DFT results

Calculations on V_O near the a-HfO2/a-In3GaZn2O8 interface (in the amorphous HfO2, 0.8 Å away from interface 1) with TASK (remark: one site in one model; one charge is only metastable; the defect moves or rebonds away from this site; a lower structure may be missing; the same calculation in HSE06 missed its lab check) yield an E_t − E_v (+2/0), a-In3GaZn2O8 of 3.50 eV. With HSE06, we obtain for oxygen vacancy with incorporated nitrogen near the interface between amorphous Al2O3 and the amorphous In3GaZn2O8 beneath it (in the amorphous In3GaZn2O8, 6.7 Å away from interface 2) (remark: one site in one model; one charge is only metastable; the glass itself may hold the carrier; includes a wider rearrangement of the stack; this method missed its lab check) an E_t − E_v (+1/0), a-In3GaZn2O8 of 2.67 eV.